Relaxed structures from a DFT study of an ordered monolayer of the thiol C11H25NS (R-SH → RS* + H*, R = 11-aminoundecyl, H* on a surface anion) on bare anatase TiO2(101)

They can include metastable forms, forms that only their symmetry keeps from distorting, and reference structures, such as a clean host or a free molecule. Many lattices were held, and may come from another functional. Learned potentials proposed many of the starting structures, and made any amorphous part.

A slab (22 C, 50 H, 2 N, 32 O, 2 S and 16 Ti atoms), relaxed in rev-vdW-DF2 with the first 12 atoms held:
124
Lattice="1.8875 5.1237 0 -7.5501 0 0 0 0 48" pbc="T T F"
O -3.777 1.525 1
O -0.002 1.525 1
O -5.664 3.627 1.66
O -1.889 3.627 1.66
Ti -3.776 3.12 1.879
Ti -0.001 3.12 1.879
Ti -3.777 0.345 2.408
Ti -0.002 0.345 2.408
O -3.777 5.083 2.402
O -0.002 5.083 2.402
O -3.776 2.171 3.378
O -0.001 2.171 3.378
O -5.663 5.035 4.476
O -1.891 5.033 4.482
Ti -3.777 1.65 5.319
Ti 0 1.654 5.332
O -5.662 2.069 5.394
O -1.89 2.07 5.394
O -3.776 3.567 5.985
O -0.001 3.565 5.981
Ti -5.662 3.941 6.058
Ti -1.889 3.928 6.078
O -3.766 0.63 6.889
O -0.004 0.63 6.888
O -5.671 3.548 8.027
O -1.886 3.548 8.051
Ti -3.775 0.223 8.805
Ti 0.003 0.22 8.847
O -5.658 0.612 8.924
O -1.887 0.622 8.944
O -3.773 2.109 9.523
O -0.002 2.097 9.543
Ti -5.659 2.494 9.615
Ti -1.889 2.463 9.682
O -5.662 4.292 10.417
O -1.859 4.319 10.43
O -5.654 2.081 11.551
O -1.918 2.128 11.632
Ti -1.904 3.956 12.311
Ti -5.63 3.897 12.414
O -3.758 4.287 12.472
O 0.015 4.34 12.502
O 0.027 0.661 13.135
O -3.779 0.665 13.159
Ti -5.643 1.138 13.157
Ti -1.857 0.998 13.271
O -5.645 2.813 13.929
O -1.805 2.867 14.01
H -1.396 3.346 14.774
S -1.888 0.092 15.573
H -5.154 4.751 15.572
S -5.756 0.1 15.679
H -3.371 1.941 16.06
H 0.476 2.068 16.073
C -2.512 1.49 16.582
C -6.253 1.584 16.624
H -5.396 2.273 16.578
H -1.724 2.263 16.609
H -3.723 0.394 18.008
C -2.885 1.116 18.015
H 0.056 0.56 18.059
C -6.645 1.268 18.061
H -4.096 2.889 18.314
H -0.312 3.043 18.306
H -2.037 0.599 18.502
H -5.812 0.754 18.574
C -3.255 2.372 18.813
C 0.528 2.541 18.822
H -2.411 3.086 18.764
H -6.18 3.258 18.772
H -0.67 1.568 20.341
C -3.607 2.128 20.281
C 0.165 2.293 20.285
H -4.442 1.404 20.352
H -4.854 3.882 20.496
H -1.087 4.04 20.524
H -2.753 1.651 20.797
H -6.535 1.809 20.801
H -3.161 4.152 20.897
H 0.606 4.309 20.931
C -3.986 3.422 21.005
C -0.218 3.574 21.026
C -4.305 3.247 22.489
C -0.534 3.36 22.506
H -5.12 2.506 22.608
H -1.347 2.616 22.603
H -5.584 4.984 22.653
H -1.818 5.087 22.737
H -5.781 0.176 23.031
H -3.431 2.812 23.009
H 0.342 2.91 23.009
H -2.012 0.272 23.115
C -4.703 4.557 23.168
C -0.932 4.646 23.231
C -5.004 4.418 24.66
C -1.222 4.445 24.719
H -0.623 1.031 24.797
H -5.813 3.676 24.804
H -2.027 3.694 24.835
H -4.382 1.057 24.934
H -6.479 1.358 25.149
H -4.121 4.001 25.179
H -0.335 4.007 25.211
C -7.287 0.618 25.314
H -2.693 1.35 25.343
C -3.508 0.608 25.443
C -0.016 0.513 26.813
C -3.836 0.403 26.923
H -1.282 2.266 27.007
H -2.788 4.815 27.023
H 1.04 4.93 26.995
H -4.995 2.221 27.069
H 0.44 2.591 27.187
H -6.687 0.095 27.335
H -1.091 5.053 27.439
C -0.352 1.866 27.45
C -4.198 1.704 27.633
H -3.318 2.381 27.619
N -0.487 1.876 28.909
N -4.699 1.446 28.994
H -1.227 1.231 29.202
H 0.39 1.528 29.315
H -4.055 0.824 29.493
H -4.733 2.317 29.53

A slab (22 C, 50 H, 2 N, 32 O, 2 S and 16 Ti atoms), relaxed in rev-vdW-DF2 with the first 12 atoms held:
124
Lattice="1.8875 5.1237 0 -7.5501 0 0 0 0 48" pbc="T T F"
O -3.777 1.525 1
O -0.002 1.525 1
O -5.664 3.627 1.66
O -1.889 3.627 1.66
Ti -3.776 3.12 1.879
Ti -0.001 3.12 1.879
Ti -3.777 0.345 2.408
Ti -0.002 0.345 2.408
O -3.777 5.083 2.402
O -0.002 5.083 2.402
O -3.776 2.171 3.378
O -0.001 2.171 3.378
O -5.666 5.036 4.474
O -1.89 5.034 4.481
Ti -3.777 1.643 5.329
Ti -0.01 1.667 5.319
O -5.668 2.073 5.387
O -1.893 2.07 5.395
O -3.78 3.569 5.982
O -0.004 3.566 5.979
Ti -5.662 3.935 6.045
Ti -1.896 3.937 6.085
O -3.786 0.632 6.891
O -0.008 0.632 6.881
O -1.887 3.547 8.043
O -5.67 3.551 8.031
Ti -3.779 0.196 8.846
Ti -0.02 0.253 8.799
O -5.673 0.625 8.922
O -1.898 0.614 8.934
O -3.785 2.106 9.527
O -0.007 2.103 9.535
Ti -5.659 2.481 9.599
Ti -1.905 2.479 9.693
O -5.679 4.316 10.409
O -1.921 4.301 10.432
O -5.646 2.127 11.589
O -1.903 2.088 11.593
Ti -5.736 4.015 12.292
Ti -1.905 3.858 12.424
O -3.803 4.343 12.485
O -0.037 4.307 12.467
O -0.021 0.668 13.143
Ti -5.671 1.062 13.111
O -3.808 0.678 13.162
Ti -1.945 1.101 13.341
O -1.931 2.824 13.977
O -5.753 2.871 13.971
H -6.205 3.338 14.72
S -1.899 0.034 15.586
H -2.37 4.825 15.565
S -5.567 0.128 15.655
H -0.471 1.935 16.057
H -4.336 2.149 16.076
C -1.314 1.461 16.586
C -5.122 1.611 16.628
H -2.122 2.212 16.586
H -6.017 2.254 16.639
H -0.048 0.427 18.006
H -3.805 0.612 18.014
C -0.917 1.112 18.017
C -4.686 1.279 18.048
H 0.205 2.948 18.289
H -3.561 3.112 18.298
H -1.735 0.559 18.515
H -5.484 0.716 18.565
C -0.591 2.383 18.811
C -4.36 2.556 18.825
H -1.473 3.051 18.796
H -5.241 3.224 18.811
H -6.838 1.478 20.29
H -3.059 1.636 20.292
C -0.176 2.138 20.262
C -3.943 2.301 20.272
H 0.93 3.984 20.481
H -2.833 4.142 20.504
H -0.976 1.585 20.791
H -4.746 1.748 20.796
C 0.129 3.436 21.013
C -3.635 3.591 21.031
H -0.757 4.098 20.973
H -4.521 4.253 20.997
H -6.126 2.57 22.517
H -2.345 2.702 22.523
C 0.538 3.232 22.472
C -3.23 3.367 22.486
H -4.01 0.089 22.703
H 1.647 5.08 22.663
H -0.264 2.692 23.01
H -4.035 2.821 23.014
H -1.929 0.08 23.154
H -5.699 0.202 23.194
C 0.845 4.541 23.202
C -2.925 4.665 23.233
H -5.407 3.694 24.711
H -1.63 3.793 24.732
C 1.252 4.349 24.662
C -2.52 4.45 24.691
H -7.09 1.081 24.853
H -3.317 1.182 24.908
H 0.453 3.805 25.2
H -3.321 3.898 25.217
H -1.232 1.194 25.332
C -0.342 0.539 25.388
C -4.116 0.628 25.438
H -5.009 1.281 25.394
C -3.715 0.418 26.898
C 0.052 0.352 26.853
H -4.703 4.846 26.916
H -0.923 4.907 26.946
H -6.44 2.223 27.052
H -2.686 2.306 27.081
H 1.151 4.92 27.392
H -2.615 4.981 27.435
H -0.602 2.305 27.496
C -3.452 1.726 27.641
C 0.3 1.672 27.577
H -4.369 2.341 27.627
N -6.99 1.45 29.004
N -3.102 1.477 29.043
H -6.077 1.004 29.145
H -2.157 1.088 29.127
H 0.595 2.339 29.509
H -3.1 2.349 29.577

A slab (22 C, 50 H, 2 N, 32 O, 2 S and 16 Ti atoms), relaxed in rev-vdW-DF2 with the first 12 atoms held:
124
Lattice="1.8875 5.1237 0 -7.5501 0 0 0 0 48" pbc="T T F"
O -3.777 1.525 1
O -0.002 1.525 1
O -5.664 3.627 1.66
O -1.889 3.627 1.66
Ti -3.776 3.12 1.879
Ti -0.001 3.12 1.879
Ti -3.777 0.345 2.408
Ti -0.002 0.345 2.408
O -3.777 5.083 2.402
O -0.002 5.083 2.402
O -3.776 2.171 3.378
O -0.001 2.171 3.378
O -5.665 5.036 4.47
O -1.891 5.034 4.477
Ti -3.777 1.651 5.338
Ti -0.004 1.663 5.339
O -5.665 2.068 5.392
O -1.891 2.068 5.394
O -3.778 3.567 5.979
O -0.003 3.565 5.977
Ti -5.663 3.949 6.031
Ti -1.893 3.945 6.055
O -3.774 0.617 6.893
O -0.008 0.62 6.887
O -5.669 3.53 8.009
O -1.886 3.522 8.034
Ti -3.776 0.18 8.865
Ti -0.007 0.203 8.858
O -5.666 0.584 8.918
O -1.893 0.579 8.939
O -3.777 2.076 9.516
O -0.006 2.075 9.515
Ti -5.662 2.479 9.551
Ti -1.896 2.471 9.621
O -5.665 4.243 10.422
O -1.898 4.247 10.44
O -5.661 2.001 11.508
O -1.886 1.999 11.578
Ti -5.672 3.844 12.445
Ti -1.894 3.82 12.471
O -3.782 4.21 12.477
O -0.009 4.238 12.483
Ti -5.667 1.062 13.022
O 0.014 0.55 13.242
Ti -1.901 1.039 13.164
O -3.801 0.558 13.265
O -5.697 2.672 13.912
O -1.9 2.713 13.967
H -3.503 3.186 15.484
H 0.911 4.17 15.54
S -1.848 0.081 15.708
H -0.909 2.22 16.138
H 0.34 0.949 16.205
C -0.675 1.22 16.537
S -4.2 3.251 16.649
H -4.886 0.162 17.235
H -1.975 3.848 17.392
C -2.981 4.243 17.594
C -0.813 1.165 18.054
H -1.855 1.417 18.329
H -0.643 0.127 18.398
H 0.018 3.14 18.396
H -6.351 1.835 18.52
C 0.156 2.108 18.773
C -3.28 4.19 19.088
H -4.323 4.506 19.281
H -3.202 3.146 19.447
H -4.307 1.003 19.514
H -1.278 4.786 19.653
C -2.32 5.084 19.876
C -0.035 2.085 20.291
H -1.081 2.358 20.531
H 0.096 1.048 20.659
H 0.782 4.049 20.693
H -5.588 2.74 20.816
C 0.915 3.01 21.053
C -2.543 5.045 21.387
H -5.478 0.198 21.615
H -3.618 1.883 21.795
H -2.418 4.006 21.751
H -2.435 0.576 21.911
C -3.482 0.843 22.152
C 0.707 2.969 22.569
H -0.346 3.224 22.799
H -6.698 1.931 22.929
H 1.484 4.945 22.986
H -4.862 3.657 23.11
C -5.915 3.906 23.343
C -3.68 0.802 23.667
H -4.731 1.052 23.907
H -1.638 4.89 24.028
H -2.917 2.784 24.077
H -1.698 1.508 24.181
C -2.75 1.746 24.428
C -6.125 3.858 24.857
H 0.365 4.079 25.088
H -5.945 2.827 25.219
H 0.243 0.737 25.265
H -4.168 4.619 25.377
C -5.227 4.83 25.625
C -2.949 1.689 25.941
H -4.013 1.887 26.175
H -2.748 0.66 26.299
H -2.291 3.703 26.359
H -1.012 2.49 26.49
C -2.078 2.676 26.717
C -5.415 4.781 27.142
H 1.075 4.953 27.403
H -5.387 0.568 27.537
H -5.168 3.768 27.514
H -6.751 1.7 27.561
C -6.441 0.686 27.874
C -2.313 2.612 28.226
H -3.394 2.725 28.436
H -2.019 1.616 28.61
H -1.76 4.675 28.555
H -0.467 3.511 28.912
C -1.56 3.686 29.003
N -6.602 0.596 29.331
H -4.186 4.924 29.71
H -6.213 1.429 29.781
N -2.033 3.73 30.396
H -1.833 2.837 30.857
H -1.528 4.445 30.924

A slab (22 C, 50 H, 2 N, 48 O, 2 S and 24 Ti atoms), relaxed in rev-vdW-DF2 with the first 18 atoms held:
148
Lattice="-9.4376 5.1237 0 -1.8875 -5.1237 0 0 0 48" pbc="T T F"
O -1.889 -3.598 1
O -7.552 1.525 1
O -3.777 1.525 1
O -7.552 -1.496 1.66
O -3.777 -1.496 1.66
O -9.44 3.627 1.66
Ti -5.664 -2.004 1.878
Ti -1.889 -2.004 1.878
Ti -7.551 3.12 1.878
Ti -1.89 -4.779 2.408
O -9.439 -0.04 2.402
O -5.664 -0.04 2.402
O -1.889 -0.04 2.402
Ti -7.552 0.345 2.408
Ti -3.777 0.345 2.408
O -5.664 -2.953 3.378
O -1.889 -2.953 3.378
O -7.552 2.171 3.378
O -7.555 -0.093 4.484
O -3.777 -0.091 4.48
O -9.438 5.035 4.473
Ti -1.888 -3.46 5.339
Ti -7.554 1.647 5.321
Ti -3.776 1.653 5.334
O -3.778 -3.055 5.396
O -9.436 2.071 5.391
O -5.666 2.067 5.396
O -5.666 -1.561 5.982
O -1.89 -1.558 5.985
O -7.551 3.565 5.986
Ti -9.436 3.953 6.039
Ti -7.555 -1.197 6.077
Ti -3.781 -1.182 6.058
O -1.888 -4.498 6.886
O -7.541 0.623 6.892
O -3.784 0.624 6.894
O -3.792 -1.591 8.032
O -9.442 3.544 8.019
O -7.544 -1.592 8.053
Ti -7.555 0.203 8.81
Ti -1.887 -4.906 8.864
Ti -3.774 0.204 8.854
O -9.435 0.603 8.918
O -1.892 0.603 8.919
O -5.665 0.603 8.956
O -1.888 -3.032 9.51
O -7.554 2.096 9.515
O -5.669 -3.044 9.574
Ti -3.78 -2.644 9.616
Ti -9.432 2.504 9.57
Ti -5.674 2.448 9.684
O -3.759 -0.858 10.421
O -7.546 -0.825 10.432
O -9.43 4.273 10.428
O -9.458 2.045 11.53
O -3.738 -3.088 11.57
O -5.734 2.101 11.638
Ti -7.562 -1.205 12.321
Ti -3.746 -1.246 12.424
O -5.653 -0.78 12.421
O -9.434 -0.866 12.483
O -1.873 -0.836 12.467
Ti -9.438 3.881 12.48
Ti -9.439 1.112 13.052
Ti -3.76 -4.021 13.176
O -7.578 0.62 13.237
O -3.758 0.613 13.234
O -1.864 -4.535 13.295
Ti -5.653 0.969 13.288
O -3.789 -2.329 13.924
O -9.44 2.721 13.936
O -5.5 2.851 14
H -6.79 -1.863 14.685
S -5.714 0.03 15.542
H -8.095 0.359 15.744
H -3.262 0.19 15.85
S -1.899 0.167 15.758
H -7.242 2.701 15.885
H -3.385 -2.598 16.025
C -7.232 0.597 16.394
C -3.494 -3.428 16.738
C -7.238 2.071 16.791
H -9.374 2.29 17.104
H -2.53 -3.581 17.249
H -5.578 -3.116 17.172
H -7.322 -0.036 17.294
H -6.3 2.296 17.336
H -10.293 -0.557 17.423
C -4.62 -3.148 17.726
H -4.343 -1.014 17.685
C -8.436 2.414 17.681
C -8.371 3.831 18.251
C -4.424 -1.812 18.445
H -2.819 1.149 18.456
H -8.484 1.693 18.522
H -1.027 -1.034 18.745
H -7.389 3.975 18.746
H -6.537 -1.604 18.851
H -3.468 -1.816 19.002
H -5.53 0.669 19.112
H -1.749 -3.953 19.191
C -9.482 4.133 19.257
C -5.577 -1.477 19.392
C -1.768 -4.761 19.948
C -5.508 -0.054 19.952
H -9.5 3.335 20.026
H -5.605 -2.206 20.224
H -7.612 0.082 20.437
H -10.213 0.398 20.442
H -4.531 0.097 20.454
H -1.96 0.607 20.509
H -6.688 2.409 20.634
H -2.673 -2.304 20.843
C -6.637 0.262 20.933
C -2.849 -4.456 20.985
C -6.607 1.692 21.476
C -2.673 -3.082 21.629
H -6.595 -0.452 21.78
H -0.951 -0.114 21.769
H -5.62 1.888 21.943
H -8.697 1.753 22.025
H -1.671 -3.03 22.097
H -4.737 -2.805 22.23
H -7.856 4.108 22.212
H -3.6 -0.585 22.447
C -7.716 1.966 22.494
C -3.727 -2.735 22.68
C -7.725 3.393 23.047
C -3.51 -1.337 23.257
H -7.623 1.249 23.333
H -3.7 -3.48 23.497
H -6.736 3.625 23.489
H -2.475 -1.257 23.635
H -9.802 3.382 23.645
H -10.822 0.632 23.809
H -5.508 -1.043 24.039
C -8.818 3.617 24.095
H -4.281 1.084 24.211
C -4.454 -0.966 24.392
C -10.736 -0.086 24.655
N -4.103 0.362 24.916
H -8.692 2.91 24.935
H -9.768 0.129 25.141
H -4.341 -1.693 25.215
H -1.401 0.046 25.263
N -0.459 0.062 25.669
H -4.67 0.599 25.733
H -2.255 -4.17 26.161

A slab (22 C, 50 H, 2 N, 48 O, 2 S and 24 Ti atoms), relaxed in rev-vdW-DF2 with the first 18 atoms held:
148
Lattice="-5.6626 -5.1237 0 5.6626 -5.1237 0 0 0 48" pbc="T T F"
O -0.002 -8.722 1
O -1.889 -3.598 1
O 1.886 -3.598 1
O -1.889 -6.62 1.66
O 1.886 -6.62 1.66
O -0.002 -1.496 1.66
Ti -0.001 -7.128 1.878
Ti -1.889 -2.004 1.878
Ti 1.886 -2.004 1.878
Ti -0.002 -9.903 2.408
O -3.777 -5.164 2.402
O -0.002 -5.164 2.402
O 3.773 -5.164 2.402
Ti -1.89 -4.779 2.408
Ti 1.885 -4.779 2.408
O -0.001 -8.077 3.378
O -1.889 -2.953 3.378
O 1.886 -2.953 3.378
O -1.889 -5.214 4.487
O 1.883 -5.211 4.476
O -0.001 -0.084 4.472
Ti -0.005 -8.576 5.336
Ti -1.886 -3.486 5.331
Ti 1.886 -3.456 5.323
O -1.893 -8.172 5.396
O 1.888 -8.174 5.389
O 0 -3.051 5.392
O -3.779 -6.679 5.986
O -0.002 -6.68 5.986
O 3.774 -6.676 5.976
Ti 1.894 -6.312 6.044
Ti -0.008 -1.168 6.033
Ti -1.893 -6.307 6.099
O -0.005 -9.613 6.887
O -1.89 -4.492 6.898
O 1.896 -4.496 6.886
O 1.882 -6.709 8.03
O -0.01 -1.569 8.011
O -1.886 -6.706 8.056
Ti 1.889 -4.885 8.804
Ti -0.007 -10.012 8.854
Ti -1.884 -4.948 8.86
O -3.773 -4.509 8.925
O 0 -4.511 8.917
O 3.77 -4.519 8.953
O -0.002 -8.153 9.542
O -1.891 -3.021 9.531
O 1.885 -3.027 9.524
Ti 1.898 -7.776 9.599
Ti -0.01 -2.615 9.552
Ti -1.894 -7.781 9.732
O 1.884 -5.961 10.41
O 0.028 -0.835 10.417
O -1.891 -5.956 10.453
O -0.024 -3.038 11.505
O -1.88 -8.184 11.625
O 1.863 -8.174 11.61
Ti 1.903 -6.255 12.306
O 3.798 -5.909 12.436
Ti -0.018 -1.198 12.437
Ti -1.86 -6.42 12.457
O 0.006 -5.989 12.481
O -3.765 -5.9 12.491
Ti -0.007 -3.985 13.014
O 1.858 -4.476 13.124
O -1.851 -4.498 13.237
Ti -3.731 -4.069 13.152
O 0.024 -9.631 13.364
Ti 3.799 -4.06 13.418
O -0.001 -2.372 13.897
O -1.919 -7.436 14.013
O 2 -7.38 13.971
H 2.524 -6.903 14.689
H -2.656 -5.954 15.405
H 0.452 -5.738 15.352
H 1.649 -3.435 15.48
S 3.406 -5.106 15.584
S -3.251 -4.774 15.741
H 0.436 -0.99 15.665
C 1.87 -4.275 16.155
C 0.67 -5.212 16.304
C -4.778 -5.477 16.441
H -0.217 -4.59 16.536
H 0.215 -9.739 16.581
H -0.728 -7.631 16.899
H 2.113 -3.849 17.142
H 1.679 -6.936 17.16
H -0.53 -2.482 17.196
C 0.859 -6.238 17.423
H 1.905 -1.85 17.623
C 1.071 -1.134 17.736
C -0.403 -7.026 17.77
H -1.23 -6.316 17.972
C -0.217 -1.892 18.079
H -1.035 -1.169 18.249
H 1.202 -5.702 18.33
H -4.309 -5.579 18.56
H 3.849 -4.176 18.555
H -1.689 -4.153 18.713
H 0.613 -8.642 18.799
C -0.208 -7.923 18.993
H 0.733 -3.542 19.114
C -0.085 -2.814 19.287
C -1.469 -8.68 19.406
H -2.28 -7.951 19.603
C -1.377 -3.568 19.602
H 0.136 -7.301 19.843
H -2.192 -2.84 19.783
H 2.723 -5.756 20.165
H 0.219 -2.224 20.173
H -2.867 -5.834 20.317
H 5.17 -5.193 20.435
H -0.443 -5.235 20.617
C 4.378 -4.446 20.636
C -1.243 -4.494 20.809
C 3.087 -5.165 21.03
C -2.535 -5.221 21.177
H 2.298 -4.413 21.232
H -3.341 -4.483 21.354
H -0.916 -8.97 21.49
H 1.569 -7.387 21.709
H -0.9 -3.901 21.681
H 1.605 -2.283 21.926
H -1.655 -1.718 22.045
H -1.614 -6.883 22.213
C 3.222 -6.088 22.241
C -2.394 -6.121 22.404
C 1.908 -6.794 22.579
C -3.701 -6.814 22.791
H 1.119 -6.036 22.758
H -4.476 -6.046 22.98
H 3.576 -5.502 23.112
H -2.03 -5.519 23.262
H 0.446 -3.868 23.436
H -2.907 -3.372 23.604
C 1.993 -7.717 23.788
H 2.89 -3.355 23.813
N 0.706 -8.391 24.009
C 2.096 -2.606 24.006
H -0.03 -7.701 24.188
C 0.799 -3.334 24.345
H 0.018 -2.594 24.597
H 2.348 -7.134 24.668
H 0.745 -8.998 24.832
H -3.241 -7.151 24.891
H 1.64 -4.962 25.293
N 0.98 -4.209 25.509
H 0.1 -4.651 25.783

A slab (22 C, 50 H, 2 N, 48 O, 2 S and 24 Ti atoms), relaxed in rev-vdW-DF2 with the first 18 atoms held:
148
Lattice="-9.4376 5.1237 0 -1.8875 -5.1237 0 0 0 48" pbc="T T F"
O -1.889 -3.598 1
O -7.552 1.525 1
O -3.777 1.525 1
O -7.552 -1.496 1.66
O -3.777 -1.496 1.66
O -9.44 3.627 1.66
Ti -5.664 -2.004 1.878
Ti -1.889 -2.004 1.878
Ti -7.551 3.12 1.878
Ti -1.89 -4.779 2.408
O -9.439 -0.04 2.402
O -5.664 -0.04 2.402
O -1.889 -0.04 2.402
Ti -7.552 0.345 2.408
Ti -3.777 0.345 2.408
O -5.664 -2.953 3.378
O -1.889 -2.953 3.378
O -7.552 2.171 3.378
O -7.552 -0.093 4.483
O -3.779 -0.093 4.489
O -9.438 5.036 4.471
Ti -1.887 -3.458 5.336
Ti -7.55 1.643 5.318
Ti -3.775 1.642 5.317
O -3.779 -3.055 5.398
O -9.435 2.069 5.392
O -5.661 2.066 5.396
O -5.663 -1.561 5.988
O -1.89 -1.561 5.984
O -7.55 3.566 5.985
Ti -9.434 3.95 6.037
Ti -7.551 -1.202 6.083
Ti -3.784 -1.201 6.095
O -1.895 -4.493 6.883
O -7.535 0.628 6.889
O -3.77 0.631 6.898
O -7.542 -1.583 8.049
O -9.45 3.555 8.01
O -3.785 -1.578 8.066
Ti -7.548 0.211 8.804
Ti -3.769 0.215 8.808
Ti -1.887 -4.887 8.854
O -9.433 0.618 8.9
O -5.654 0.61 8.956
O -1.889 0.627 8.954
O -1.89 -3.027 9.544
O -7.548 2.104 9.509
O -5.661 -3.022 9.578
Ti -9.424 2.508 9.556
Ti -3.781 -2.664 9.73
Ti -5.662 2.453 9.696
O -7.543 -0.812 10.421
O -3.733 -0.803 10.437
O -9.42 4.285 10.41
O -9.447 2.069 11.505
O -5.709 2.115 11.632
O -3.786 -2.974 11.68
Ti -7.552 -1.192 12.307
Ti -3.752 -1.153 12.32
O -5.639 -0.748 12.415
Ti -9.419 3.905 12.438
O -9.421 -0.858 12.46
O -1.866 -0.749 12.469
Ti -9.42 1.139 13.032
O -1.835 -4.518 13.245
O -7.572 0.655 13.176
O -3.761 0.638 13.337
Ti -5.65 0.998 13.334
Ti -3.728 -4.115 13.408
O -9.443 2.753 13.899
O -3.704 -2.2 14.024
O -5.518 2.874 14.001
H -6.835 -1.777 14.686
H -3.219 -1.856 14.806
S -5.904 -0.015 15.521
H -8.314 0.263 15.51
S -1.569 0.366 15.669
H -7.485 2.602 15.839
H -3.704 1.456 15.995
C -7.511 0.475 16.242
C -2.87 1.19 16.66
C -7.548 1.925 16.71
H -4.033 -1.888 16.784
H -9.7 2.171 16.888
H -7.674 -0.206 17.095
H -3.25 0.415 17.347
H -6.65 2.115 17.328
H -8.654 4.396 17.389
C -4.327 -2.708 17.464
C -8.8 2.24 17.531
H -6.413 -2.201 17.694
H -3.449 -2.937 18.092
H -5.184 -0.12 18.239
C -8.728 3.622 18.177
C -5.507 -2.25 18.332
H -8.92 1.474 18.323
H -1.408 -1.179 18.471
H -7.796 3.69 18.774
C -5.326 -0.896 19.015
H -2.062 -4.173 19.064
H -5.718 -3.025 19.093
C -0.482 -1.188 19.08
H -7.454 -0.612 19.299
H -4.404 -0.899 19.628
H -6.361 1.627 19.629
C -0.336 0.147 19.809
H -10.045 3.123 19.823
C -6.521 -0.516 19.891
H -2.455 0.487 20.078
H -10.743 0.125 20.428
C -6.437 0.899 20.46
H -3.167 -2.482 20.621
H -6.62 -1.242 20.72
C -1.533 0.495 20.693
H -8.559 1.197 20.765
H -5.496 1.005 21.037
H -7.427 3.415 21.141
C -3.293 -3.272 21.387
C -7.622 1.269 21.352
H -1.67 -0.298 21.453
H -5.413 -2.999 21.681
H -2.36 -3.254 21.985
C -7.506 2.669 21.955
H -4.301 -0.778 22.097
H -7.716 0.526 22.167
C -4.485 -2.927 22.282
H -9.612 3.003 22.298
H -6.557 2.745 22.522
H -10.284 0.059 22.709
C -4.395 -1.533 22.903
C -8.667 3.041 22.876
H -2.694 1.439 23.083
H -6.528 -1.352 23.182
H -3.478 -1.442 23.515
H -5.522 0.862 23.544
C -8.511 4.424 23.508
H -8.766 2.28 23.674
C -5.6 -1.187 23.774
H -1.188 -0.409 23.8
H -9.47 -0.657 24.108
H -1.953 -3.39 24.237
N -5.483 0.178 24.306
C -0.252 -0.314 24.396
H -5.647 -1.884 24.629
H -6.259 0.394 24.936
N -1.944 -4.102 24.973
H -9.772 4.089 25.228
H -2.704 -3.868 25.616

A slab (11 C, 25 H, 1 N, 32 O, 1 S and 16 Ti atoms), relaxed in rev-vdW-DF2 with the first 12 atoms held:
86
Lattice="1.8875 5.1237 0 -7.5501 0 0 0 0 48" pbc="T T F"
O -3.777 1.525 1
O -0.002 1.525 1
O -5.664 3.627 1.66
O -1.889 3.627 1.66
Ti -3.776 3.12 1.878
Ti -0.001 3.12 1.878
Ti -3.777 0.345 2.408
Ti -0.002 0.345 2.408
O -3.777 5.083 2.402
O -0.002 5.083 2.402
O -3.776 2.171 3.378
O -0.001 2.171 3.378
O -5.666 5.033 4.475
O -1.889 5.035 4.469
Ti -0.003 1.65 5.336
Ti -3.779 1.66 5.338
O -5.666 2.066 5.394
O -1.889 2.065 5.394
O -3.778 3.564 5.975
O -0.003 3.565 5.978
Ti -1.889 3.948 6.032
Ti -5.668 3.941 6.052
O -3.781 0.617 6.886
O 0 0.614 6.89
O -5.667 3.518 8.028
O -1.893 3.527 8.009
Ti -3.78 0.198 8.86
Ti -0.002 0.18 8.854
O -5.668 0.575 8.937
O -1.89 0.583 8.915
O -3.781 2.072 9.515
O -0.003 2.072 9.516
Ti -5.671 2.465 9.616
Ti -1.887 2.479 9.554
O -5.671 4.244 10.431
O -1.882 4.241 10.422
O -1.901 1.998 11.511
O -5.665 1.997 11.572
Ti -5.661 3.831 12.444
Ti -1.9 3.843 12.458
O -0.004 4.216 12.473
O -3.775 4.254 12.457
Ti -1.885 1.058 13.025
Ti -5.657 1.058 13.173
O -3.761 0.537 13.295
O -0.021 0.563 13.258
O -1.911 2.67 13.913
O -5.615 2.734 13.951
H -4.542 4.013 15.311
S -5.987 0.123 15.686
H -3.232 1.31 15.839
H -2.026 4.019 15.787
C -2.527 4.726 16.465
C -3.525 0.803 16.776
H -0.88 1.872 16.915
H 0.124 4.679 16.987
H -4.086 1.548 17.372
H -2.793 4.197 17.396
C -2.285 0.352 17.554
C -1.297 1.476 17.862
H -6.238 2.428 18.041
H -7.222 0.131 18.325
H -1.831 2.317 18.344
H -0.724 5.007 18.503
C -0.156 1.02 18.771
C -6.65 2.097 19.015
H -4.05 3.063 19.21
H -5.031 0.739 19.479
H 0.418 2.993 19.454
H -0.574 0.689 19.742
C -5.512 1.633 19.923
C -4.449 2.703 20.179
H -1.815 3.627 20.347
H -2.827 1.33 20.581
H -4.921 3.587 20.652
H -5.928 1.296 20.893
C -3.296 2.213 21.055
C -2.234 3.282 21.314
H 0.371 4.076 21.526
H -0.668 1.864 21.771
H -2.693 4.172 21.781
H -3.695 1.849 22.021
C -1.095 2.794 22.205
N -0.104 3.861 22.408
H 0.622 3.563 23.064
H -1.5 2.516 23.193
